formula; case; functional; remark; energy relative to the bulk rutile (P42/mnm) phase and free HF and H2O at 0 K [meV per cation]; ΔE_bulk of the parent crystal vs. rutile (P42/mnm) [meV per cation]
unsupported (101) thin film of I41/amd anatase TiO2 with a thickness of 4 metal-atom layers; 2×1 cell, with 2 × (O replaced by 2 F) on each face per 39 Å² cell; LDA on r²SCAN+rVV10 geometries; "not checked against measurements; these methods wrongly put other TiO2 phases below rutile"; -188.2; -35.8